Simulation summary

Y2ScAlO6 (I4/m) / DFT (PBE) (remark: doubtful: it includes the strain energy of another functional's geometry) / ΔEf: -3.4 eV/atom
ordered PbS0.5Se0.5 (P4/mmm) / DFT (r2SCAN) / ΔEf: -0.7 eV/atom
Mg2Ni3O8 (P63mc) / DFT (PBEsol) / ΔEf: -1.4 eV/atom
CsPbI2Br (Pmmm), input structure in space group P21/m / DFT (PBEsol) / ΔEf: -1.2 eV/atom